CsCdPO$_4$ (cesium cadmium orthophosphate) [P2$_1$, monoclinic] / DFT-r2SCAN / C46 2.4 GPa